First-principles data

ZnCd4S2Se3 (space group R3m) by r²SCAN (remark: without LO-TO splitting) => highest zone-center phonon 295 cm-1